Simulation summary

- tetragonal hafnium tetrafluoride: DFT-r2SCAN hole effective mass in the ab plane 2.9 mₑ
- AgKPuS₃ (Cmcm): r2SCAN+rVV10 mh* (∥ c) 0.68 mₑ, mh* (∥ a) 3.5 mₑ